First-principles data

DFT-HSE06 gives BaSr3La2O6 (C2, #5) (remark: doubtful: it includes the strain energy of another functional's geometry) a Ba2LaO3–Sr2LaO3 mixing energy (Immm endmembers as reference) of 5.422 meV per atom.